DFT results

compound; system; method; remark; harmonic wavenumber [1/cm]
α-cristobalite SiO₂(101) surface with 4.9 single silanol groups per nm²; band of the O-H stretch of OH bonded to Hf and Si (one mode per cell) at the reacting site after the step O-HfCl3* + MeNH2 → O-HfCl2(NHMe)* + HCl (earlier: HfCl4 binds at O-H and loses Cl as HCl), simulation cell of 1.6 nm²; rev-vdW-DF2; "such values missed their lab check in r2SCAN+rVV10; the product may have lower forms"; 3549